First-principles data

| compound | case | method | remark | result |
|---|---|---|---|---|
| bare Cu(111) | reaction [C4H9S]* + Ru(tmm)(CO)3 → [C4H9S]Ru(tmm)(CO)2* + CO (Ru(tmm)(CO)3 = tricarbonyl(trimethylenemethane)ruthenium) at a full inhibitor layer of butanethiol (bound by BuSH → C4H9S* + ½ H2; 6.1 per nm²), less one molecule per cell,, 1.48 nm² cell, gas at 10 Pa | transition-state theory on rev-vdW-DF2//r2SCAN+rVV10 | not checked against measurements; a higher saddle may lie on the way; from a constrained structure, not a true saddle; with estimated vibrations | lg(k/s⁻¹) for the reaction starting from the adsorbed state, 250 °C -17.3; log10 of the reaction probability per surface collision at 250 °C -31.3 |
| bare Co(0001) | reaction [C4H7O]* + Ru(EtCp)2 → EtCp* + [C4H7O]Ru(EtCp)* (Ru(EtCp)2 = bis(ethylcyclopentadienyl)ruthenium) at a full inhibitor layer of butanal (bound by butanal → C4H7O* + ½ H2; 6.1 per nm²), less one molecule per cell,, 1.47 nm² cell, gas at 10 Pa | transition-state theory on r2SCAN+rVV10 | not checked against measurements; a structure isn't fully relaxed; from a constrained structure, not a true saddle; the reference layer relaxed to a lower form; with estimated vibrations | lg(k/s⁻¹) for the reaction starting from the adsorbed state, 250 °C -46.3 |
| clean Ru(0001) | reaction Ru(tmm)(CO)3 → C7H5O3Ru* + H* (by C-H scission; Ru(tmm)(CO)3 = tricarbonyl(trimethylenemethane)ruthenium) at a full inhibitor layer of diethyl sulfide (bound by Et2S → C2H5S* + C2H5*; 2.5 per nm²), 1.57 nm² cell, gas at 10 Pa | transition-state theory on optB88-vdW//r2SCAN+rVV10 | not checked against measurements; from a constrained structure, not a true saddle; the inhibitors move aside, over an unknown barrier; the top may be a constrained point on the way into the layer; with estimated vibrations | lg(k/s⁻¹) for the reaction starting from the adsorbed state, 250 °C 2.6 |
| aminated m-HfO2(001) with 3.8 bridging NH2/nm² and 3.8 bridging OH/nm² | reaction O-H* + HfCl4 → O-HfCl3* + HCl at a full inhibitor layer of aniline (bound by aniline + NH2* → C6H6N* + NH3; 3.8 per nm²), 1.06 nm² cell, gas at 10 Pa | transition-state theory on optB88-vdW//r2SCAN+rVV10 | not checked against measurements; from a constrained structure, not a true saddle; the slab has a lower form; the true top may be higher; with estimated vibrations | lg(k/s⁻¹) for the reaction starting from the adsorbed state, 250 °C -7.5 |
| clean W(110) | reaction [C6H5N]H* + HfCp(NMe2)3 → [C6H5N]Hf(C5H5)(NMe2)2* + HNMe2 (HfCp(NMe2)3 = (cyclopentadienyl)tris(dimethylamido)hafnium) at a full inhibitor layer of aniline (bound by aniline → C6H6N* + ½ H2; 2.7 per nm²), 1.48 nm² cell, gas at 10 Pa | transition-state theory on optB88-vdW//r2SCAN+rVV10 | not checked against measurements; with estimated vibrations | lg(k/s⁻¹) for the reaction starting from the adsorbed state, 250 °C -6.0 |
| a-Si3N4 slab terminated by NH2 (4.3 nm⁻²) and NH (4.3 nm⁻²) | reaction N-H* + Ru(EtCp)2 → N-Ru(EtCp)* + EtCpH (Ru(EtCp)2 = bis(ethylcyclopentadienyl)ruthenium) at a full inhibitor layer of 1,2-ethanedithiol (bound by ethanedithiol + NH2* → C2H5S2* + NH3; 3.4 per nm²), less one molecule per cell,, 1.16 nm² cell, gas at 10 Pa | transition-state theory on optB88-vdW//r2SCAN+rVV10 | not checked against measurements; a lower path may exist; an unconfirmed saddle; its edge-sharing tetrahedra may be unusually reactive; one patch of a glass that a learned potential made; the reference layer relaxed to a lower form; the slab has a lower form; with estimated vibrations | lg(k/s⁻¹) for the reaction starting from the adsorbed state, 250 °C -13.3 |
| amorphous Al2O3 surface with an OH density of 7.2 nm⁻² | reaction [C6H5N]H* + ZnEt2 → [C6H5N]ZnEt* + C2H6 (ZnEt2 = diethylzinc) at a full inhibitor layer of aniline (bound by aniline + OH* → C6H6N* + H2O; 4.5 per nm²), less one molecule per cell,, 1.11 nm² cell, gas at 10 Pa | transition-state theory on optB88-vdW//r2SCAN+rVV10 | not checked against measurements; an unconfirmed saddle; crowded by its periodic images; one patch of a glass that a learned potential made; the slab has a lower form; with estimated vibrations | lg(k/s⁻¹) for the reaction starting from the adsorbed state, 250 °C -3.2 |
| bare TiC(100) slab | reaction RuCp2 → Ru(C5H5)* + C5H5* (RuCp2 = bis(cyclopentadienyl)ruthenium), 1.21 nm² cell, gas at 10 Pa | transition-state theory on optB88-vdW//r2SCAN+rVV10 | r2SCAN+rVV10 missed its lab check on sticking probabilities; a lower path may exist; a structure isn't fully relaxed; the path was followed in a higher electronic state; with estimated vibrations | lg(k/s⁻¹) for the reaction starting from the adsorbed state, 250 °C -6.4 |
| amorphous SiO2 surface with an OH density of 4.1 nm⁻² | reaction O-[C3H9Si]* + AlHMe2 → O-AlHMe* + [C3H9Si]Me (AlHMe2 = hydridodimethylaluminium) at a full inhibitor layer of (dimethylamino)trimethylsilane (bound by SiMe3(NMe2) + H* → SiC3H9* + C2H7N; 2.8 per nm²), less one molecule per cell,, 1.45 nm² cell, gas at 10 Pa | transition-state theory on rev-vdW-DF2//r2SCAN+rVV10 | not checked against measurements; one patch of a glass that a learned potential made; the slab has a lower form; with estimated vibrations | lg(k/s⁻¹) for the reaction starting from the adsorbed state, 250 °C -3.1 |
| clean Mo(110) | reaction CoCp(CO)2 → Co(C5H5)(CO)* + CO* (CoCp(CO)2 = dicarbonyl(cyclopentadienyl)cobalt), 1.12 nm² cell, gas at 10 Pa | transition-state theory on optB88-vdW//r2SCAN+rVV10 | r2SCAN+rVV10 missed its lab check on sticking probabilities; a structure isn't fully relaxed; the adsorbed molecule has a nearly broken bond | lg(k/s⁻¹) for the reaction starting from the adsorbed state, 250 °C 9.1 |
| Si0.5Ge0.5(100)-(2×1):H (1 H per dimer atom) | reaction Ge-H* + MoO2Cl2 → Ge-MoO2Cl* + HCl, 1.22 nm² cell, gas at 10 Pa | transition-state theory on rev-vdW-DF2//r2SCAN+rVV10 | this method missed its lab check on sticking probabilities; one random arrangement of the alloy; with estimated vibrations | lg(k/s⁻¹) for the reaction starting from the adsorbed state, 250 °C 3.2 |
| model native oxide of Mo: a-MoO3, 4.1 OH nm⁻² | reaction Ru(tmm)(CO)3 → Ru(tmm)(CO)2* + CO (Ru(tmm)(CO)3 = tricarbonyl(trimethylenemethane)ruthenium) at a full inhibitor layer of (dimethylamino)trimethylsilane (bound by SiMe3(NMe2) + H* → SiC3H9* + C2H7N; 2.7 per nm²), less one molecule per cell,, 1.46 nm² cell, gas at 10 Pa | transition-state theory on rev-vdW-DF2//r2SCAN+rVV10 | not checked against measurements; a structure isn't fully relaxed; from a constrained structure, not a true saddle; one patch of a glass that a learned potential made; with estimated vibrations | lg(k/s⁻¹) for the reaction starting from the adsorbed state, 250 °C -4.0 |
| Si(110) slab with one H adsorbed on each Si atom of the top layer | reaction Si-H* + Ge2H6 → Si-GeH2(GeH3)* + H2, 1.25 nm² cell, gas at 10 Pa | transition-state theory on ωB97M-V//r2SCAN+rVV10 | r2SCAN+rVV10 missed its lab check on sticking probabilities; a lower path may exist; with estimated vibrations | lg(k/s⁻¹) for the reaction starting from the adsorbed state, 250 °C -15.2 |
| hydroxylated monoclinic ZrO2(-111), with 4.5 bridging OH per nm², carrying the product of O-H* + MoO2(acac)2 → O-MoO2(acac)* + Hacac | reaction MoO2(acac)* + H2 → (MoO2(acac)·H2)* (with its H-H bond parted), 1.33 nm² cell, gas at 10 Pa | transition-state theory on rev-vdW-DF2//r2SCAN+rVV10 | not checked against measurements; a lower path may exist; with estimated vibrations | lg(k/s⁻¹) for the reaction starting from the adsorbed state, 250 °C -6.1 |
| bare TaN(100) (cubic, distorted) | reaction [C2H5O]* + Hf(NMe2)4 → NMe2* + [C2H5O]Hf(NMe2)3 (Hf(NMe2)4 = tetrakis(dimethylamido)hafnium) at a full inhibitor layer of ethanol (bound by EtOH → C2H5O* + ½ H2; 7.8 per nm²), less one molecule per cell,, 1.54 nm² cell, gas at 10 Pa | transition-state theory on rev-vdW-DF2//r2SCAN+rVV10 | not checked against measurements; a structure isn't fully relaxed; from a constrained structure, not a true saddle; its electronic state is in doubt; the ideal slab's distortion is peculiar to this cell; with estimated vibrations | lg(k/s⁻¹) for the reaction starting from the adsorbed state, 250 °C -42.4 |
| bare Rh(111) | reaction Hf(NMe2)4 → Hf(NMe2)3* + NMe2* (Hf(NMe2)4 = tetrakis(dimethylamido)hafnium) at a full inhibitor layer of (dimethylamino)trimethylsilane (bound by SiMe3(NMe2) → SiC5H14N* + ½ H2; 2.0 per nm²), 0.99 nm² cell, gas at 10 Pa | transition-state theory on optB88-vdW//r2SCAN+rVV10 | not checked against measurements; a surface atom is drawn up, over an unknown barrier; from a constrained structure, not a true saddle; its electronic state is in doubt; r2SCAN+rVV10's magnetism here may be an artefact; with estimated vibrations | lg(k/s⁻¹) for the reaction starting from the adsorbed state, 250 °C -28.9 |